When trigonal BeCaTe3Zn (P3m1, #156) is calculated with DFT-PBEsol (remark: doubtful: the cell is unstable against strain in DFT), the stiffness matrix element C11 is 56.06 GPa, the stiffness matrix element C12 is 30.01 GPa, the stiffness matrix element C13 is 25.14 GPa, the stiffness matrix element C33 is 97.97 GPa and the stiffness matrix element C44 is -49.14 GPa. When KLiO (P4/nmm) is calculated with DFT-PBEsol (remark: doubtful: two programs disagree under PBEsol), the stiffness matrix element C11 is 94.48 GPa and the stiffness matrix element C12 is 26.74 GPa. When trigonal AsCdF6Rb (P312, #149) is calculated with DFT-PBEsol (remark: doubtful: the cell is unstable against strain in DFT), the stiffness matrix element C11 is -0.04 GPa, the stiffness matrix element C12 is 91.07 GPa, the stiffness matrix element C13 is 17.45 GPa, the stiffness matrix element C33 is 23.88 GPa and the stiffness matrix element C44 is 10.63 GPa. We ran DFT-PBEsol on hexagonal BrCl2Rb (P63/mmc, #194) and found that its stiffness matrix element C11 is 11.18 GPa, its stiffness matrix element C12 is 7.34 GPa, its stiffness matrix element C13 is 8.16 GPa, its stiffness matrix element C33 is 15.87 GPa and its stiffness matrix element C44 is -0.10 GPa. When tetragonal Al2CuNi (P4/mmm, #123) is calculated with EAM (force field), the stiffness matrix element C11 is 121.2 GPa, the stiffness matrix element C12 is 8.50 GPa, the stiffness matrix element C13 is 66.52 GPa, the stiffness matrix element C33 is 47.52 GPa and the stiffness matrix element C44 is 55.83 GPa. When cubic CaCsH6Ir (F-43m, #216) is calculated with DFT-PBEsol (remark: doubtful: the cell is unstable against strain in DFT), the stiffness matrix element C11 is 55.64 GPa and the stiffness matrix element C12 is 23.50 GPa. We ran PET-OMat-S (machine-learned potential) on cubic Au2InSn (Fm-3m, #225) and found that its stiffness matrix element C11 is 67.63 GPa, its stiffness matrix element C12 is 70.92 GPa, its stiffness matrix element C13 is 66.33 GPa, its stiffness matrix element C33 is 72.83 GPa and its stiffness matrix element C44 is -1.41 GPa. When rhombohedral AlIn3Te6 (R3, #146) is calculated with MACE-MPA-0 (machine-learned potential), the stiffness matrix element C11 is 53.33 GPa, the stiffness matrix element C12 is 48.45 GPa, the stiffness matrix element C13 is 27.11 GPa, the stiffness matrix element C33 is 51.18 GPa and the stiffness matrix element C44 is -3.58 GPa. We ran DFT-PBEsol on Au2AgPd2Sn (P-4m2) (remark: doubtful: the cell is unstable against strain in DFT) and found that its stiffness matrix element C11 is 105.0 GPa, its stiffness matrix element C12 is 144.5 GPa, its stiffness matrix element C13 is 100.7 GPa, its stiffness matrix element C33 is 169.8 GPa and its stiffness matrix element C44 is 42.87 GPa. When RbLi2As (Fm-3m) is calculated with vdW-DF3-opt1 (remark: doubtful: the cell is unstable against strain in DFT), the stiffness matrix element C11 is 72.59 GPa, the stiffness matrix element C12 is 7.50 GPa and the stiffness matrix element C44 is -9.83 GPa. When tetragonal SbYZn6 (P4/mmm, #123) is calculated with MACE-MPA-0 (machine-learned potential), the stiffness matrix element C11 is 89.29 GPa, the stiffness matrix element C12 is 53.07 GPa, the stiffness matrix element C13 is 54.32 GPa, the stiffness matrix element C33 is 87.26 GPa and the stiffness matrix element C44 is 9.20 GPa. When rhombohedral AlCuTe2 (R-3m, #166) is calculated with MACE-MPA-0 (machine-learned potential), the stiffness matrix element C11 is 91.45 GPa, the stiffness matrix element C12 is 44.87 GPa, the stiffness matrix element C13 is 38.63 GPa, the stiffness matrix element C33 is 92.53 GPa and the stiffness matrix element C44 is -1.44 GPa. When hexagonal Co5Mn (P-62m, #189) is calculated with DFT-r2SCAN (remark: doubtful), the stiffness matrix element C11 is -204.6 GPa, the stiffness matrix element C12 is 710.2 GPa, the stiffness matrix element C13 is 100.5 GPa, the stiffness matrix element C33 is 325.6 GPa and the stiffness matrix element C44 is 30.90 GPa. When cubic Cu2RuTi (F-43m, #216) is calculated with PET-OMat-S (machine-learned potential) (remark: doubtful: the cell is unstable against strain in DFT), the stiffness matrix element C11 is 149.4 GPa, the stiffness matrix element C12 is 176.5 GPa and the stiffness matrix element C44 is 73.05 GPa. When tetragonal Ag4Al (I4/m, #87) is calculated with EAM (force field) (remark: doubtful: it relaxed to a cell whose proportions differ from the given one's by over 8%), the stiffness matrix element C11 is 136.7 GPa, the stiffness matrix element C12 is 59.08 GPa, the stiffness matrix element C13 is 80.86 GPa, the stiffness matrix element C33 is 118.0 GPa, the stiffness matrix element C44 is 36.44 GPa and the maximum zone-centre phonon frequency ω_max of the modelled cell is 223.2 cm^-1. When YPbO2Cl (I4mm) is calculated with SevenNet-l3i5 (machine-learned potential), the stiffness matrix element C11 is 94.04 GPa, the stiffness matrix element C12 is 41.53 GPa, the stiffness matrix element C13 is 14.92 GPa, the stiffness matrix element C33 is 28.99 GPa and the stiffness matrix element C44 is -0.53 GPa. We ran SevenNet-0 (machine-learned potential) on Be4Se3O (P-43m) and found that its stiffness matrix element C11 is 123.0 GPa, its stiffness matrix element C12 is 50.38 GPa and its stiffness matrix element C44 is -8.25 GPa. We ran SevenNet-0 (machine-learned potential) on tetragonal GePdPt (P4/nmm, #129) and found that its stiffness matrix element C11 is 172.7 GPa, its stiffness matrix element C12 is 149.4 GPa, its stiffness matrix element C13 is 142.6 GPa, its stiffness matrix element C33 is 230.7 GPa and its stiffness matrix element C44 is -77.14 GPa. When TiRhCuSn (F-43m) is calculated with BEEF-vdW (remark: doubtful: the cell is unstable against strain in DFT), the stiffness matrix element C11 is 140.8 GPa, the stiffness matrix element C12 is 146.6 GPa and the stiffness matrix element C44 is 64.36 GPa. When tetragonal CuV4Zn (P4/mmm, #123) is calculated with PET-OMat-S (machine-learned potential) (remark: doubtful: the cell is unstable against strain in DFT), the stiffness matrix element C11 is 263.2 GPa, the stiffness matrix element C12 is 104.5 GPa, the stiffness matrix element C13 is 109.3 GPa, the stiffness matrix element C33 is 240.5 GPa and the stiffness matrix element C44 is 59.67 GPa. When cubic AuInMg (F-43m, #216) is calculated with PET-OMat-S (machine-learned potential), the stiffness matrix element C11 is 71.09 GPa, the stiffness matrix element C12 is 60.56 GPa and the stiffness matrix element C44 is -3.49 GPa. When tetragonal ScZnZr2 (I-4m2, #119) is calculated with DFT-PBEsol (remark: doubtful: the cell is unstable against strain in DFT), the stiffness matrix element C11 is 87.23 GPa, the stiffness matrix element C12 is 115.6 GPa, the stiffness matrix element C13 is 62.63 GPa, the stiffness matrix element C33 is 136.2 GPa and the stiffness matrix element C44 is 44.17 GPa. When tetragonal NiV4Zn (P4/mmm, #123) is calculated with DFT-HSE06 (remark: doubtful: the cell is unstable against strain in DFT), the stiffness matrix element C11 is 352.6 GPa, the stiffness matrix element C12 is 119.6 GPa, the stiffness matrix element C13 is 100.2 GPa, the stiffness matrix element C33 is 346.4 GPa and the stiffness matrix element C44 is 77.00 GPa. We ran DFT-HSE06 on tetragonal NiTa3 (P4/mmm, #123) (remark: doubtful: the cell is unstable against strain in DFT) and found that its stiffness matrix element C11 is 225.4 GPa, its stiffness matrix element C12 is 242.7 GPa, its stiffness matrix element C13 is 163.3 GPa, its stiffness matrix element C33 is 320.9 GPa and its stiffness matrix element C44 is 61.15 GPa. We ran SevenNet-l3i5+D3(BJ) (machine-learned potential) on cubic PPdSc (F-43m, #216) and found that its stiffness matrix element C11 is 95.40 GPa, its stiffness matrix element C12 is 127.3 GPa and its stiffness matrix element C44 is 12.87 GPa. We ran MACE-MPA-0+D3(BJ) (machine-learned potential) on cubic Cs2LiSb (F-43m, #216) (remark: doubtful: the cell is unstable against strain in DFT) and found that its stiffness matrix element C11 is 31.97 GPa, its stiffness matrix element C12 is 13.74 GPa and its stiffness matrix element C44 is -26.19 GPa. When MoRuAu (I4mm) is calculated with PET-OMAD-S (machine-learned potential) (remark: doubtful: the cell is unstable against strain in DFT), the stiffness matrix element C11 is 208.7 GPa, the stiffness matrix element C12 is 332.7 GPa, the stiffness matrix element C13 is 181.7 GPa, the stiffness matrix element C33 is 283.4 GPa and the stiffness matrix element C44 is 115.8 GPa. When rhombohedral Mo2V3 (R-3m, #166) is calculated with SevenNet-0 (machine-learned potential), the stiffness matrix element C11 is 276.5 GPa, the stiffness matrix element C12 is 223.5 GPa, the stiffness matrix element C13 is 204.0 GPa, the stiffness matrix element C33 is 278.9 GPa and the stiffness matrix element C44 is 35.54 GPa. When tetragonal MgSe (P42/mnm, #136) is calculated with DFT-PBEsol, the stiffness matrix element C11 is 39.56 GPa, the stiffness matrix element C12 is 42.71 GPa, the stiffness matrix element C13 is 39.52 GPa, the stiffness matrix element C33 is 77.03 GPa and the stiffness matrix element C44 is 12.48 GPa. When rhombohedral Pb4S5Zn (R-3m, #166) is calculated with PET-MAD-S 1.6 (machine-learned potential), the stiffness matrix element C11 is 59.12 GPa, the stiffness matrix element C12 is 74.50 GPa, the stiffness matrix element C13 is 49.74 GPa, the stiffness matrix element C33 is 98.92 GPa and the stiffness matrix element C44 is 27.81 GPa. When tetragonal F6K2NaZn (I4/m, #87) is calculated with DFT-PBEsol, the stiffness matrix element C11 is 67.39 GPa, the stiffness matrix element C12 is 35.03 GPa, the stiffness matrix element C13 is 30.05 GPa, the stiffness matrix element C33 is 76.66 GPa and the stiffness matrix element C44 is -0.92 GPa. When tetragonal Al4RhZn (I41/amd, #141) is calculated with SevenNet-0 (machine-learned potential), the stiffness matrix element C11 is 77.92 GPa, the stiffness matrix element C12 is 81.32 GPa, the stiffness matrix element C13 is 76.57 GPa, the stiffness matrix element C33 is 121.4 GPa and the stiffness matrix element C44 is 22.63 GPa.